Benchmark for B13P2 (R-3m)

### Formation energy
| source | value | notes |
|---|---|---|
| expt. | -167 kJ/mol, or -0.115 eV/atom | formation enthalpy, 298 K |
| PET-MAD-S 1.6 (machine-learned potential) | -0.016 eV/atom | calculated |
| RPA@r2SCAN | 0.072 eV/atom | calculated |
| DFT-PBEsol | 0.094 eV/atom | calculated |
| MACE-MPA-0 (machine-learned potential) | -0.009 eV/atom | calculated |
| DFT (LDA) | 0.099 eV/atom | calculated |
| DFT (r2SCAN) | 0.07 eV/atom | calculated |
| r2SCAN-L | 0.069 eV/atom | calculated |

### Lattice constant c
| source | value | notes |
|---|---|---|
| expt. | 11.85 Å | B4C type, rhombohedral, hexagonal axes |
| DFT (r2SCAN) | 12.65 Å | calculated |

### Density
| source | value | notes |
|---|---|---|
| expt. | 2.75 g/cm³ | X-ray |
| DFT (r2SCAN) | 2.497 g/cm³ | calculated |

### Lattice constant a
| source | value | notes |
|---|---|---|
| expt. | 5.984 Å | - |
| DFT (r2SCAN) | 6.072 Å | calculated |